r2SCAN gives the (010) surface of SrV3O9 (C2221) (ending in 2 O over 2 V, from the bulk band edges) an electron affinity of 7.71 eV.
HSE06 gives the (001) surface of RbAlF4 (P4/mbm) (ending in half a plane of Rb over F, from the bulk band edges) an electron affinity of -2.15 eV.
r2SCAN+rVV10 gives the (10-11) surface of LuNb6Cl18 (R-3) (ending in Cl over 2 Cl, from the bulk band edges) an electron affinity of 5.41 eV.
r2SCAN predicts that the (100) surface of Hf3GeO8 (P-43m) (2 O termination above HfGe, from the bulk band edges) has an electron affinity of 3.07 eV.
r2SCAN predicts that the (110) surface of Ni5O6 (C2/m) (O termination above Ni, from the bulk band edges) has an electron affinity of 5.40 eV.
r2SCAN gives the (10-11) surface of Sr3ZnNb2O9 (strontium zinc niobate) (P-3m1) (half a plane of ZnO2 termination above SrO, from the bulk band edges) an electron affinity of 2.64 eV.
HSE06 gives the (11-1) surface of ordered ZnGeAs0.5P1.5 (C2) (ZnGeAsP termination above ZnGeP2, from the bulk band edges) an electron affinity of 3.67 eV.
HSE06 predicts that the (11-20) surface of Cs2S2O6 (cesium dithionate) (P63mc) (O termination above CsSO, from the bulk band edges) has an electron affinity of 0.77 eV.
HSE06 gives the (101) surface of Hf2Pd2InBi (I-42d) (ending in half a plane of Pd over HfBi, Pd and HfIn, from the bulk band edges) an electron affinity of 3.63 eV.
r2SCAN+rVV10 gives the (110) surface of Ag2MgGeTe4 (I-42m) (MgGeTe2 termination above Te, from the bulk band edges) an electron affinity of 4.84 eV.
r2SCAN predicts that the (100) surface of CoGeTe (Pbca) (Ge termination above Te, from the bulk band edges) has an electron affinity of 4.81 eV.
r2SCAN gives the (011) surface of GaTi2V2Se8 (Imm2) (ending in Ga over Se, from the bulk band edges) an electron affinity of 5.47 eV.